Computed values

AsP7 (P1) by PBEsol+D3(BJ) (remark: doubtful: it includes the strain energy of another functional's geometry) => ΔH_mix from the Cmce end members P and As 14.24 meV atom⁻¹